Computed values

| crystal | space group | system | method | remark | result |
|---|---|---|---|---|---|
| ordered Mg0.25Zn0.75Se | No. 215 | point defect Sn_Mg, ordered alloy | HSE06 | - | photoluminescence linewidth at 300 K for recombination of a valence-band hole with the defect in charge state +1 0.40 eV |
| ordered Hf0.5Zr0.5O2 | No. 7 | La_Zr-Ga_Hf pair, polar orthorhombic phase, Hf and Zr in alternate (001) planes, charge -1, spin 1/2, about C1 symmetry, nucleus: O with 1 Ga at 1.93 Å, 1 Zr at 2.10 Å, 1 O at 2.13 Å and 1 La at 2.43 Å, 2.13 Å from the atom with the most spin | PBEsol on HSE06 geometries | this charge is never the stable one | ¹⁷O A_iso -38.9 MHz; ¹⁷O dipolar hyperfine coupling T (A∥ = a_iso + 2T) -62.2 MHz; integrated spin magnetization in the atom's Voronoi volume 0.399 electrons |
| zinc-blende Si0.5Ge0.5 | No. 216 | V_Si-Sn_Ge pair, an ordered alloy, charge 0, spin 1, about C3v symmetry, nucleus: Sn with 3 Si at 2.69 to 2.70 Å, part of the defect, 3.12 Å from the atom with the most spin | HSE06 | the ground state is unsure; probably depends on the cell's size; the isotropic part lacks core polarization | Fermi contact term of the ¹¹⁹Sn hyperfine interaction 296 MHz; axial component b of the tin-119 hyperfine tensor (A∥ = A_iso + 2b) 5.62 MHz |
| In-Ga-Zn oxide (amorphous, 3:1:1 metal atomic ratio) | - | O atom (bonded to 3 In and 1 Zn; 3.77 Å from the defect) at an O vacancy (charge 0; the missing O was bonded to 3 In; nearest metals In at 1.7 Å, In at 1.9 Å, In at 2.0 Å, In at 3.6 Å and Zn at 3.7 Å) | r2SCAN | such values missed their lab check; a learned potential made the glass | C_Q(¹⁷O) -1.98 MHz; EFG asymmetry parameter η 0.60 |
| rutile SnO2(110) hydroxylated to 4.7 terminal OH and 4.7 bridging OH per nm² | - | surface O atom (bonded to H and Sn, and to Ga of the adsorbate; donating an H bond to O; 0.1 Å above the adsorbate-free surface's top heavy atom) beside the adsorbed product of the step O-H* + GaEt3 → O-GaEt2* + C2H6, adsorbate coverage of 0.78 per nm² | HSE06 ΔSCF on r2SCAN+rVV10 geometries | its lab check passed, but had no case like this; the product may have lower forms | O 1s binding energy (referenced to the vacuum level of the adsorbate-free surface, calibrated to one measured line) 537.19 eV; oxygen 1s core-electron binding energy shift (ΔCEBE) from the same level in the substrate 1.16 eV |
| Ruddlesden-Popper Sr5Ti4O13 supercell (2 f.u.) containing 1 K on the Sr sublattice and 1 Ta on the Ti sublattice | - | energetically preferred among sampled configurations, mechanically free, C2 structure | PBEsol | not checked against measurements | computed band gap 1.88 eV |
| Eu-doped monoclinic Hf0.5Zr0.5O2 (P21/c) with Eu on 18.8% of cation sites and charge-compensating vacancies on 4.69% of O sites | - | σ = 0, single SQS configuration, Hf13Zr13Eu6O61 | PBEsol | not checked against measurements; the polar phase is strongly distorted; a more distorted form of the stress-free polar phase is lower | total energy relative to the ferroelectric orthorhombic phase (Pca21) -20.5 meV per formula unit |
| diamond cubic elemental silicon | No. 227 | Na_i-Pt_Si pair, charge 0, spin 1/2, about C1 symmetry, nucleus: Na with 9 Si at 2.51 to 2.83 Å and 1 Pt at 2.67 Å, part of the defect, 2.67 Å from the atom with the most spin | HSE06 | the ground state is unsure; the isotropic part lacks core polarization | ²³Na A-tensor eigenvalue with the smallest absolute value 0.66 MHz; A(²³Na) principal component of intermediate magnitude -0.82 MHz; ²³Na A-tensor eigenvalue with the largest absolute value -0.97 MHz |